Calculated properties

[r2SCAN+rVV10//rev-vdW-DF2] reaction CNH2* → NH2* + C* on Si-terminated HfSi(210) (axes b < c < a) (remark: the same calculation in rev-vdW-DF2 missed its lab check): activation barrier relative to the adsorbed reactant = 1.61 eV
[rev-vdW-DF2] scission of surface-bound RuO(OH) into surface-bound RuO and OH on Ru(10-11) (remark: this method missed its lab check): activation barrier relative to the adsorbed reactant = 0.67 eV
[rev-vdW-DF2] CHCHCCH* → CHCHC* + CH* on the Ni/Si-terminated NiSi(010) surface (b < a < c) (remark: this method missed its lab check; a much lower path may exist): activation barrier relative to the adsorbed reactant = 1.78 eV
[RPBE//rev-vdW-DF2] elementary step SiClN(CH3)2* → SiN(CH3)2* + Cl* at the Co/Si-terminated (100) surface of CoSi (remark: the saddle has no imaginary mode on a rigid slab; an earlier saddle may be higher; the top lies below the separated reactants or products): activation barrier relative to the adsorbed reactant = 0.33 eV
[RPBE//rev-vdW-DF2] *AlI2 → *AlI + *I on theta-CuAl2(001) (Al-terminated): activation barrier relative to the adsorbed reactant = 0.30 eV
[RPBE//rev-vdW-DF2] reaction TiHCpCl2* → TiCpCl2* + H* on Al-terminated Al3Ti(110): activation barrier relative to the adsorbed reactant = 0.50 eV
[rev-vdW-DF2] F atom transfer from adsorbed AlHF to the Al-terminated RuAl(100) surface, leaving AlH* (remark: this method missed its lab check): activation barrier relative to the adsorbed reactant = 0.58 eV
[rev-vdW-DF2] the reaction SiHF2* → SiHF* + F* on Mo/Si-terminated tetragonal MoSi2(110) (remark: this method missed its lab check): activation barrier relative to the adsorbed reactant = 0.71 eV
[optB88-vdW//rev-vdW-DF2] elementary step CH3CNCH3* → CH3NCCH2* + H* at the Al/Sc-terminated (111) surface of Al3Sc (remark: the same calculation in rev-vdW-DF2 missed its lab check): activation barrier relative to the adsorbed reactant = 0.84 eV
[RPBE//rev-vdW-DF2] the reaction MoCp(CO)2* → MoCp(CO)* + CO* on Mo(111) (remark: the saddle has no imaginary mode on a rigid slab): activation barrier relative to the adsorbed reactant = 0.12 eV
[RPBE//rev-vdW-DF2] reaction Ni(iPr-amd)2* → Ni(CH3CH(CH2)NC(CH3)NCH(CH3)CH3)(iPr-amd)* + H* on Al/Ni-terminated NiAl(110), iPr-amd: N,N'-diisopropylacetamidinate (remark: the reactant is unbound in this method, so this means little): activation barrier relative to the adsorbed reactant = 1.24 eV
[RPBE//rev-vdW-DF2] CH3N(CH)CH3* → CH3N(CH)CH2* + H* on Cu(111): activation barrier relative to the adsorbed reactant = 1.26 eV